Simulation summary

We ran r2SCAN+rVV10 on InSn5Te6 (C2/m) and found that its average Bader volume of In is 24.2 Å^3, its average Bader volume of Sn is 25.6 Å^3 and its average Bader volume of Te is 37.2 Å^3.
We ran r2SCAN+U+rVV10 on CoCs3Cl5 (I4/mcm) and found that its average Bader volume of Cs is 37.4 Å^3, its average Bader volume of Co is 12.7 Å^3 and its average Bader volume of Cl is 34.6 Å^3.
We ran r2SCAN meta-GGA on Ga2Zn3 (R-3m) and found that its average Bader volume of Zn is 14.8 Å^3 and its average Bader volume of Ga is 16.8 Å^3.
We ran r2SCAN+U on Cu2Cl3 (Cc) and found that its average Bader volume of Cu is 13.8 Å^3 and its average Bader volume of Cl is 27.1 Å^3.
When ZrCu2Cs2Se4 (C222) is calculated with r2SCAN+rVV10, the average Bader volume of Cs is 35.5 Å^3, the average Bader volume of Cu is 15.8 Å^3, the average Bader volume of Zr is 14.7 Å^3 and the average Bader volume of Se is 33.7 Å^3.
We ran r2SCAN meta-GGA on Ca3PtAg2 (Cmmm) and found that its average Bader volume of Ca is 14.2 Å^3, its average Bader volume of Pt is 34.3 Å^3 and its average Bader volume of Ag is 32.0 Å^3.
When Ge3AsTe6 (P2_1/m) is calculated with r2SCAN+rVV10, the average Bader volume of Ge is 19.9 Å^3, the average Bader volume of As is 24.3 Å^3 and the average Bader volume of Te is 34.1 Å^3.
When Ga4AuIr3Sr2 (P-4m2) is calculated with r2SCAN meta-GGA, the average Bader volume of Sr is 17.5 Å^3, the average Bader volume of Ir is 25.9 Å^3, the average Bader volume of Au is 23.0 Å^3 and the average Bader volume of Ga is 14.7 Å^3.
When HfRh (Pm-3m) is calculated with r2SCAN meta-GGA, the average Bader volume of Hf is 13.3 Å^3 and the average Bader volume of Rh is 21.2 Å^3.
When cubic Cr3B7O13Cl is calculated with r2SCAN+U, the average Bader volume of Cr is 11.6 Å^3, the average Bader volume of B is 1.1 Å^3, the average Bader volume of O is 11.6 Å^3 and the average Bader volume of Cl is 28.8 Å^3.
When Rh5WV2 (Pbam) is calculated with r2SCAN meta-GGA, the average Bader volume of V is 9.3 Å^3, the average Bader volume of W is 14.5 Å^3 and the average Bader volume of Rh is 15.4 Å^3.
When Ga-1212 (GaCu2YSr2O7) is calculated with r2SCAN meta-GGA, the average Bader volume of Sr is 16.4 Å^3, the average Bader volume of Y is 11.8 Å^3, the average Bader volume of Cu is 9.7 Å^3, the average Bader volume of Ga is 9.7 Å^3 and the average Bader volume of O is 13.5 Å^3.
When Ba5MgGa2 (I4/mcm) is calculated with r2SCAN meta-GGA, the average Bader volume of Ba is 39.6 Å^3, the average Bader volume of Mg is 70.8 Å^3 and the average Bader volume of Ga is 43.4 Å^3.
We ran r2SCAN+U on FeMg2SbO6 (R3) and found that its average Bader volume of Mg is 4.7 Å^3, its average Bader volume of Fe is 7.8 Å^3, its average Bader volume of Sb is 9.0 Å^3 and its average Bader volume of O is 13.2 Å^3.
We ran r2SCAN meta-GGA on ZnMgPbF6 (P-31c) and found that its average Bader volume of Pb is 22.2 Å^3, its average Bader volume of Mg is 4.5 Å^3, its average Bader volume of Zn is 8.6 Å^3 and its average Bader volume of F is 15.3 Å^3.
We ran r2SCAN meta-GGA on Mo4Ti2Ge3C3 (C2/c) and found that its average Bader volume of Ti is 9.0 Å^3, its average Bader volume of Mo is 13.3 Å^3, its average Bader volume of Ge is 18.7 Å^3 and its average Bader volume of C is 10.5 Å^3.